When a regular Si-O bond near the interface of SiO2 on the polar faces of Al0.25Ga0.75N (1.4 Å into the amorphous SiO2 from interface 2, the N face, (000-1), of Al0.25Ga0.75N against SiO2, total charge 0, reaction: Si-O + H2 → Si-H + H-O) is calculated with r2SCAN+rVV10 (remark: one path at one site in one model; the bonds that change differ from those named; not checked against measurements), the TS energy referenced to the separated reactants, neutral site and gas-phase H₂ is 2.85 eV. We ran r²SCAN on oxygen vacancy near the a-Y₂O₃/a-SiO₂ interface (1.3 Å into the amorphous Y2O3 from interface 1, total charge 0, reaction: among the atoms of the O vacancy + H2, a step that breaks Y-O, Y-H, Y-O and Y-H and forms Y-H, Y-O, Y-H and Y-H) (remark: one path at one site in one model; a more direct path may be much lower; an end point may not be fully relaxed; more than one step, with one saddle converged; not checked against measurements) and found that its TS energy referenced to the separated reactants, neutral site and gas-phase H₂ is -0.55 eV. We ran r2SCAN+rVV10 on an O vacancy close to the interface of polar 4H-SiC surfaces with nitrided SiO₂ (0.6 Å into the amorphous SiO2 from interface 2, the C face, (000-1), of 4H-SiC against nitrided SiO2, total charge 0, reaction: Si-C + H2 → Si-H + H-C) (remark: one path at one site in one model; may include a change elsewhere in the stack; not checked against measurements) and found that its TS energy referenced to the separated reactants, neutral site and gas-phase H₂ is 2.30 eV and its final-state energy relative to the isolated neutral site and gas-phase H₂ is -0.04 eV.